Computed values

We ran TASK on r2SCAN geometries on ZnO (P63mc) with Ce on 2.08% of the Zn sites (8.8×10²⁰ cm⁻³) (periodic array of neutral dopants, at the undoped r2SCAN lattice, site symmetry m, no spin-orbit coupling) (remark: not checked against measurements; another form is close in energy, and other methods may prefer it; the relaxation didn't fully converge) and found that its mean energy of the second-lowest majority-spin Ce f level in the conduction band (above the valence band edge) is 4.03 eV, its bottom of the second-lowest majority-spin Ce f level in the conduction band (above the valence band edge) is 3.68 eV, its top of the second-lowest majority-spin Ce f level in the conduction band (above the valence band edge) is 4.28 eV, its filling of the second-lowest majority-spin Ce f level in the conduction band is 0.0 % and its share on Ce of the second-lowest majority-spin Ce f level in the conduction band is 90 %.

When α-Ga2O3 (R-3c) with Ce on 1.56% of the Ga sites (6.5×10²⁰ cm⁻³) (periodic array of neutral dopants, at the undoped r2SCAN lattice, no spin-orbit coupling) is calculated with r2SCAN meta-GGA (remark: not checked against measurements; dopant states pin the Fermi level, so the carrier count is an estimate), the mean energy of the second-lowest majority-spin Ce f level in the conduction band (above the valence band edge) is 5.14 eV, the bottom of the second-lowest majority-spin Ce f level in the conduction band (above the valence band edge) is 5.10 eV, the top of the second-lowest majority-spin Ce f level in the conduction band (above the valence band edge) is 5.25 eV, the filling of the second-lowest majority-spin Ce f level in the conduction band is 0.0 % and the share on Ce of the second-lowest majority-spin Ce f level in the conduction band is 89 %.